Simulation summary

Compound, System, Method, Remark, Result
interstitial B at the Σ3 (112)[1-10] symmetric tilt grain boundary in fluorite CoSi2, one solute atom per 1.04 nm², RPBE, not checked against measurements; the fracture surfaces are metastable, Rice-Wang change in the work of separation per solute atom (negative if embrittling) (solute left where the cleavage finds it) -0.42 eV
interstitial O at the coincidence interface of B20 CoSi(001) with Ti(0001), "one solute atom per 1.15 nm², matched at 6:15 surface cells, rotated by 0°, Ti strained by 3.4% and -0.5%", DFT (r2SCAN), "this method missed its lab check; an idealized interface, with no sites tried inside the Ti; the partner has distorted; may not be fully relaxed; the host has moments that may be an artifact; the interface was relaxed in a higher electronic state; the conductor would break within itself first", Rice-Wang change in the work of separation per solute atom (negative if embrittling) (solute on the CoSi fracture surface) 1.96 eV; change in the work of separation per area (solute on the CoSi fracture surface) 0.27 J/m²
S substituting for Al at the coincidence interface of NiAl(110) with bcc Ta(110), "one solute atom per 0.70 nm², matched at 2:3 surface cells, rotated by 0°, Ta strained by 0.1% and 0.1%", DFT (PBEsol), "the same calculation in r2SCAN missed its lab check; an idealized interface, with no sites tried inside the Ta; the conductor would break within itself first", Rice-Wang change in the work of separation per solute atom (negative if embrittling) (solute on the NiAl fracture surface) -0.11 eV
Co at the Σ13 (31-40)[0001] symmetric tilt grain boundary in hcp Ru, one solute atom per 0.83 nm², RPBE, only its sign in r2SCAN was checked against measurements; the host has moments that may be an artifact, Rice-Wang change in the work of separation per solute atom (negative if embrittling) (solute left where the cleavage finds it) 0.09 eV